Calculated properties

Compound; Symmetry; System; Method; Remark; Result
Ag2CdGeS2Se2; No. 42; -; r2SCAN; -; cell volume per atom 24.7 Å³ per atom
Au2HgSiS2Se2; No. 5; -; PBEsol; -; cell volume per atom 23.6 Å³ per atom
Cs3KAu2AsP; No. 6; +2% (001) biaxial strain; r2SCAN; without LO-TO splitting; maximum zone-center phonon frequency (no LO-TO splitting) 287 cm-1
Au2Si; No. 36; -; PET-MAD-S 1.6 (machine-learned potential); -; cell volume per atom 18.5 Å³ per atom
Y3TiO; No. 221; -; r2SCAN; -; "DOS near EF (about ±0.2 eV) 0.844 states/eV per atom; spin polarisation of the electronic states near the Fermi level -18.91 %; largest single-site spin moment (m_max) 1.890 μB"
InAlCl6; No. 5; +0.5% (001) biaxial strain; M06-SX; -; theoretical bandgap energy 5.67 eV
Ba3MgO; No. 221; -1% (001) biaxial strain; LDA; -; "DOS near EF (about ±0.2 eV) 1.022 states/eV per atom; total energy per atom referenced to zero strain 0.616 meV atom⁻¹; average in-plane normal stress (+ tensile, − compressive) -0.384 GPa"
Hf3N; No. 167; -; PBEsol; without LO-TO splitting; maximum zone-center phonon frequency (no LO-TO splitting) 538 cm-1
LiRbHgTe; No. 216; -; SevenNet-0+D3(BJ) (machine-learned potential); -; E_form -0.52 eV/atom
SrPtAs2O8; No. 12; -; LDA; doubtful; effective mass of electrons 1.53 m0
Na4Ni5Pd; No. 8; -; HISS; -; total magnetic moment per atom 0.51 Bohr magnetons per atom
Li2CdI4; No. 111; +2.4% (001) biaxial strain; PBEsol; -; "wavenumber of the lowest-lying optical phonon at the Brillouin zone centre (negative if imaginary) 35.49 cm-1; ε∞ (isotropic average) 3.824; static refractive index n(0) averaged over directions 1.955; birefringence (ne − no) -0.009"
PdCoO2 delafossite; -; -; PBEsol; -; "c13 159.1 GPa; c33 578.3 GPa; c44 62.23 GPa; isotropic Poisson ratio (VRH) 0.330; longitudinal wave velocity of the polycrystalline aggregate 6.586 km/s; polycrystalline transverse sound velocity 3.319 km/s"
In3AlP2Sb2; No. 25; lattice fixed to that of In3AlP2As2; PBEsol; -; theoretical direct band gap 0.465 eV
W2GaC; No. 160; +2.4% (0001) biaxial strain; rMS-RPBEl; -; "DOS near EF (about ±0.2 eV) 0.576 states/eV per atom; mean magnitude of the group velocity on the Fermi surface 5.101 10⁵ m/s; average in-plane normal stress (+ tensile, − compressive) 4.661 GPa"
Zr3TiBi2Sb2; No. 156; -; HSE06; -; E_form -0.56 eV/atom
LaZrPd2Sb2; P-3m1; -; SevenNet-0 (machine-learned potential); -; "arithmetic mean of the Voigt and Reuss shear moduli 22.22 GPa; isotropic Young's modulus in the Voigt–Reuss–Hill (VRH) scheme 61.80 GPa; c11 154.5 GPa; c12 96.56 GPa; c13 74.64 GPa; c33 94.49 GPa"
Cd2HgMg2S5; No. 160; -; r2SCAN; without LO-TO splitting; maximum zone-center phonon frequency (no LO-TO splitting) 389 cm-1
MnHgCl2; No. 12; +0.8% (010) biaxial strain; SevenNet-0 (machine-learned potential); doubtful: it relaxed to a cell whose proportions differ from the given one's by over 8%; "highest Γ-point phonon frequency of the simulation cell 235.2 cm-1; total energy per atom referenced to zero strain 0.236 meV atom⁻¹; average in-plane normal stress (+ tensile, − compressive) 0.148 GPa"
SrNiF6; No. 166; -4.5% biaxial (11-20) strain at constant perpendicular cell length; PBEsol; -; "total energy per atom referenced to zero strain 28.91 meV atom⁻¹; average in-plane normal stress (+ tensile, − compressive) -9.848 GPa"
Ti4CoNi7; No. 10; -; EAM (force field); -; cell volume per atom 12.9 Å³ per atom
K2Cd2OSe2; No. 12; -; HSE06; -; "smallest first-neighbour distance of oxygen 2.110 Å; longest O bond length in the first coordination shell 2.110 Å"
zinc blende beryllium sulfide; No. 216; uniaxial strain ∥ [001]: +1%; PBEsol; -; cell volume per atom 14.2 Å³ per atom
CuInBi; No. 186; -; PBEsol; -; DOS near EF (about ±0.2 eV) 0.460 states/eV per atom